DFT results

InGaB2N4 [Amm2], +1.2% uniaxial strain along [010] by GGA-PBEsol → min. optical phonon freq. at Γ (imag. as negative) 120.5 1/cm, ε∞ (isotropic average) 6.412, direction-averaged n(0) 2.532